Calculated properties

monoclinic Mg16In8AsP7N32 [Cm] / r²SCANh / calculated Eg^SOC 3.11 eV / density 4.46 g/cm^3 / energy relative to the most stable decomposition products 7 meV per atom
(001)-oriented tetragonal Fe6CoSi surface [P4/mmm], slab: large / r²SCAN / r2SCAN-calculated nitrogen adsorption energy ΔE_N -1.63 eV
Ca16Zr15VO48 [P-1] / r²SCAN0 / calculated band gap 4.27 eV
(001)-oriented orthorhombic HgIn2Se3 surface [Pmma] / r²SCAN+rVV10 / ionization potential (IP) 4.91 eV
orthorhombic Mg2AlO2(BO3) [Pbam], nonmagnetic calculation / r²SCAN / volume per atom 9.0 Å3/atom
(210)-oriented cubic Os2NbGa surface [Fm-3m] / r²SCAN / specific surface energy 2.98 J/m²
tetragonal PbPr2Se4 [I-42d] / HSE (remark: 4f levels left out) / calculated band gap 2.28 eV
(111)-oriented orthorhombic Ho2NiSi3 surface [Fmmm] / the study of adsorption in HSE06 (starting from r²SCAN's structures) / HSE06 adsorption energy of H -0.44 eV / CH3 adsorption energy (HSE06) 0.24 eV / HSE06 adsorption energy difference E_ads(H) − E_ads(CH3) -0.68 eV
tetragonal CaLaCo4As4 [P4/mmm] / GGA-PBEsol / E_form -0.72 eV per atom
monoclinic Sn3GeO5 [P21], As dopant on a Ge site (As_Ge) / the study of a defect (r²SCAN, against HSE06's band edges) / E_f(defect) at EF = (EV + EC)/2 for the most favorable chemical potentials 1.56 eV
(001)-oriented tetragonal Cu2Ag surface [I4/mmm] / r²SCAN / specific surface energy 1.00 J/m²
(102)-oriented tetragonal Yb5Si3 surface [I4/mcm] / r²SCAN / work function 3.22 eV
hexagonal LaMgNi3B [P6/mmm] / r²SCAN+rVV10 / G 53 GPa / elastic modulus (E) 138 GPa
tetragonal Y4Ga2O [I4/mmm] / r²SCAN / density 5.25 g/cm^3 / energy relative to the most stable decomposition products 69 meV per atom / cohesive energy (E_coh) 4.89 eV per atom / N(EF) 0.25 per eV per atom
(100)-oriented rocksalt zirconium monocarbide surface / the study of adsorption in BEEF-vdW (on RPBE's structures) / BEEF-vdW ensemble uncertainty in the H adsorption energy 0.11 eV
pyroxene-type BiGaO3 / DD-r²SCANH with spin-orbit coupling / Eg^dir − Eg (DD-r2SCANH) 0.06 eV
half-Heusler zirconium nickel stannide [F-43m] / r²SCAN+rVV10 / density 7.88 g/cm^3 / energy relative to the most stable decomposition products -191 meV per atom / cohesive energy (E_coh) 5.56 eV per atom [experiment: density 7.81 g/cm³ (MgAgAs type, X-ray density, X-ray powder diffraction)]
cubic Mg4Te3Se [P-43m] / a search for surface states (r²SCAN+rVV10) / calculated Eg(surface) 2.59 eV
(01-15)-oriented rhombohedral Dy3S2 surface [R-3m] / RPBE / RPBE adsorption energy of H -1.09 eV
(11-21)-oriented trigonal Zr6O surface [P-31m] / r²SCAN / specific surface energy 1.84 J/m²
orthorhombic Ir3Si2 [Pnma] / r²SCAN / calculated band gap 0.00 eV
orthorhombic SrO3 [Aea2] / r²SCAN, harmonic / lowest zone-centre optical mode frequency calculated with r2SCAN (negative if imaginary) 63 cm-1 / frequency of the top phonon branch at Γ at the r2SCAN level, ignoring LO-TO splitting 917 cm-1 / lowest cell-doubling phonon frequency (r2SCAN, negative if imaginary) 47 cm-1 / phonon ω_min (r2SCAN, negative if imaginary, else 0) 0 cm-1 / highest r2SCAN phonon frequency 917 cm-1 / average phonon frequency (r2SCAN) 329 cm-1
hexagonal Nb3AsTe3 [P63/m] / r²SCAN / E_form -0.64 eV per atom
monoclinic AgHgGaS3 [Cm] / r²SCAN / E_form -0.46 eV per atom
triclinic BiNiO(AsO4) [P-1] / r²SCAN+U / highest magnetic moment on any atom 1.71 μB / spontaneous magnetization 0.00 T / lowest energy among non-FM spin configurations, referenced to FM -4 meV per magnetic atom
CBrF3 [P21/c] / r²SCAN+rVV10 / total magnetic moment per atom 0.00 μ_B/atom
orthorhombic CdZn4Te4Se [Imm2], vanadium dopant on a Cd site / the study of a defect in HSE06 (with r²SCAN+rVV10's lattice and size correction) / HSE06 donor charge transition level below the conduction band minimum 1.49 eV / HSE06-calculated depth ΔE of the deepest defect level from the closer of Ec and Ev 0.55 eV
tetragonal molybdenum borosilicide [I4/mcm] / r²SCAN / density 8.74 g/cm^3 / energy relative to the most stable decomposition products 1 meV per atom / cohesive energy (E_coh) 6.06 eV per atom / N(EF) 0.57 per eV per atom [experiment: density 8.8 g/cm³ (T2, tetragonal D8)]
Ta2MoIr [P42/mmc] / r²SCAN / density 16.43 g/cm^3 / energy relative to the most stable decomposition products 101 meV per atom / cohesive energy (E_coh) 7.54 eV per atom / N(EF) 0.94 per eV per atom
monoclinic Sr4Nb3O10 [P21/c] / r²SCAN+rVV10 / density 5.66 g/cm^3 / energy relative to the most stable decomposition products 7 meV per atom / cohesive energy (E_coh) 6.47 eV per atom / N(EF) 0.27 per eV per atom
hexagonal Pr2Mn3Cu9Sb7 [P-6] / r²SCAN (remark: 4f moments left out; the magnetic order is undecided) / total magnetic moment per atom 0.23 μ_B/atom
Mn2SiO4 [Pnma] / HSE / calculated band gap 3.80 eV